Simulation summary

Formula; Space group; Functional; Result
BaNiS2O8; R-3; r²SCAN; formation enthalpy -1.96 eV per atom
SiGe; Pnnm, orthorhombic; SevenNet-0 (machine-learned potential); atomic volume 21.8 Å3/atom